First-principles data

compound  space group  method  spin polarisation of the current, negative for the minority spin [%]  root-mean-square Fermi velocity [10⁵ m/s]  lowest plasma frequency of any direction [eV]  resistivity times mean free path [10⁻¹⁶ Ω m²]  resistivity times mean free path, along the best axis [10⁻¹⁶ Ω m²]  resistivity times mean free path, along the worst axis [10⁻¹⁶ Ω m²]
YIrC  P42/mmc  r2SCAN+rVV10  0.0  6.09  3.04  13.8  11.6  22.3